Computed values

compound, space group, functional, result
Fe5Co6Pt2Ni, "P4mm, no. 99", PBEsol, average DOS within approximately ±0.4 eV of the Fermi level 0.884 states/eV per atom; spin polarization near EF -49.70 %; maximum local spin moment 2.729 Bohr magnetons
MgZnGe2O6, R3, rigid-ion Morse (force field), C44 59.99 GPa; Poisson's ratio (Voigt–Reuss–Hill average) 0.295; aggregate compressional wave velocity VP 7.433 km/s; polycrystalline transverse sound velocity 4.005 km/s; Debye temperature from elastic constants 621.4 K